Simulation summary

Calculations on ZrVS2Se2 in Pm, no. 6 with PBE+D3(BJ) yield a min. Se–1NN distance of 2.533 Å and a first-shell Se bond distance (max.) of 2.670 Å.
Calculations on TaMoSe4 in P2/m with rev-vdW-DF2 yield a min. Se–1NN distance of 2.564 Å and a first-shell Se bond distance (max.) of 2.593 Å.